low quartz (SiO$_{2}$), pair made of B replacing Si and C replacing O, charge +1, C1 symmetry, local vibrational mode: the 3rd highest of 4 | DFT (r2SCAN) (remark: its lab check passed, but had no case like this) | isotopic shift Δν in the harmonic approximation (¹⁰B relative to ¹¹B at the B atom of the defect): 24.8 1/cm | harmonic isotope shift ν(¹³C) − ν(¹²C) for substitution of the defect C atom: -2.7 1/cm
amorphous indium gallium zinc oxide with an atomic ratio of In:Ga:Zn = 4:2:3, O atom (bonded to 2 In and 2 Zn; 3.31 Å from the defect) at an O vacancy (charge +2; the missing O was bonded to 2 In, 1 Ga and 1 Zn; nearest metals Zn at 2.0 Å, In at 2.3 Å, In at 2.4 Å, Ga at 2.5 Å and Ga at 2.7 Å) | LAK on r2SCAN geometries (remark: such values missed their lab check; a learned potential made the glass) | ¹⁷O QCC (C_Q): 3.46 MHz
gas-phase dissociation ZrCl2(NEt2)⁻ → ZrCl2⁻ + NEt2 | ωB97M-V//ωB97X-D3(BJ) (remark: not checked against measurements) | D(0 K): 3.35 eV
amorphous indium gallium zinc oxide with an atomic ratio of In:Ga:Zn = 2:3:1, nearest metal to an H on metal at an O vacancy holding one H (charge +1) | HSE06 on r2SCAN geometries (remark: such values missed their lab check; a learned potential made the glass; some sites include a lasting rearrangement of the glass) | average absolute value of e²qQ/h (C_Q) for ⁷¹Ga at 6 such sites occupied by gallium: 19.8 MHz | absolute ⁷¹Ga C_Q (lowest of 6 sites where that metal is Ga): 14.5 MHz | upper end of the range of unsigned ⁷¹Ga quadrupole couplings C_Q at 6 such gallium sites: 28.8 MHz | 1σ spread of the ⁷¹Ga NQCC (C_Q, absolute value) across 6 Ga-occupied sites: 5.8 MHz
HfO$_{2}$ (space group Pca2$_{1}$, no. 29), interstitial H atom, charge 0, spin 1/2, about C1 symmetry, nucleus: O with 1 H at 1.05 Å and 3 Hf at 2.12 to 2.32 Å, 1.05 Å from the atom with the most spin | hybrid DFT (HSE06) (remark: this charge is never the stable one; the electron may be partly the host's own) | local p-channel spin population (PAW-sphere projection): 0.079 electrons
clean (110) surface of molybdenum, reaction MoO2(acac)2 → C10H13MoO6* + H* (by C-H scission; MoO2(acac)2 = bis(acetylacetonato)dioxomolybdenum) at a full inhibitor layer of (dimethylamino)trimethylsilane (bound by SiMe3(NMe2) → SiC5H14N* + ½ H2; 2.0 per nm²), 1.54 nm² cell | r2SCAN+rVV10 (remark: an unconfirmed saddle; the inhibitors move aside, over an unknown barrier) | transition-state C–H distance (reacting atoms): 1.47 Å | transition-state H–Mo distance (reacting atoms): 1.85 Å | transition-state C–Mo distance (reacting atoms): 2.43 Å
glassy InGaZnO$_{4}$, O atom (neighbours Ga at 1.91 Å (which has 5 O), Zn at 2.01 Å (5 O), In at 2.08 Å (4 O); 2.61 Å from the defect) at an O vacancy (charge 0; the missing O was bonded to 2 In, 1 Ga and 1 Zn; nearest metals In at 1.8 Å, Zn at 1.9 Å, Ga at 2.2 Å, In at 2.7 Å and Zn at 3.2 Å) | HSE06 on r2SCAN geometries (remark: such values missed their lab check; a learned potential made the glass) | ¹⁷O QCC (C_Q): 4.74 MHz | asymmetry η$_{Q}$ of the quadrupole coupling tensor: 0.63
diamond cubic Si (space group Fd$\bar{3}$m, no. 227), pair made of a substitutional Ge dopant and an interstitial Fe atom, charge +1, spin 3/2, about Cs symmetry, nucleus: Si with 4 Si at 2.35 to 2.39 Å and 1 Fe at 2.78 Å, 2.78 Å from the atom with the most spin, mean of 2 alike | r2SCAN on HSE06 geometries (remark: the isotropic part lacks core polarization) | Fermi-contact hyperfine coupling a for silicon-29: -3.78 MHz | anisotropic HF interaction constant b for ²⁹Si (defined by A∥ = a + 2b): 0.89 MHz
Ir(CH$_{3}$C(O)CHC(CH$_{2}$)O) adspecies on (110)-oriented IrAl ending in a mixed Al/Ir layer | RPBE//rev-vdW-DF2 (remark: the same calculation in rev-vdW-DF2 missed its lab check) | formation energy relative to Ir(s), CH$_{4}$(g), H$_{2}$O(g) and H$_{2}$(g): 8.03 eV
Sn_S in free-standing monolayer 2H-MoS$_{2}$ | dielectric-dependent range-separated hybrid r2SCAN | favoured charge state q for E$_{F}$ in the middle of the gap: 0.00 e | highest stable charge state: 1 e | most negative thermodynamically stable charge: -1 e
bare GaSb(110), surface Ga atom (bonded to 3 Sb; 0.8 Å below the surface's top heavy atom; one of 6 alike) | r2SCAN on r2SCAN+rVV10 geometries (remark: less sure, as electrons probably drifted into a level that the hole pulls down) | QTAIM charge of Ga in the presence of the core hole, including the hole's charge: 0.12 e
reaction Cu(hfac)(vtms)(g) + 7/3 [AlH(CH3)2]3(g) → CuAl2(s) + Al(hfac)(CH3)2(g) + 4 Al(CH3)3(g) + vtms(g) + 7/2 H2(g), hfac: hexafluoroacetylacetonate, vtms: vinyltrimethylsilane, SiC5H12 | ωB97M-V with measured sublimation enthalpies and rev-vdW-DF2's formation energy of the solid (remark: this method missed its lab check) | heat of reaction at 298 K (ΔH): 0.28 eV